Computed values

According to TPSS, Pt6GeSi2 in P-62m, hexagonal has a DOS near EF (about ±0.2 eV) of 0.204 states/eV per atom.

According to HSE03, Mn3AgN in P-4m2 has a magnetic moment of 0.00 Bohr magnetons per atom.

According to WC, V2NbCN2 in Immm, orthorhombic (remark: doubtful: it includes the strain energy of another functional's geometry) has a formation energy of -1.10 eV atom⁻¹.

At the CHGNet 0.3.0 (machine-learned potential) level, wurtzite aluminum antimonide (+3% [1-100]/[0001] shear strain) shows a ΔE vs. the undeformed cell of 0.283 meV per atom and a shearing stress of 0.134 GPa.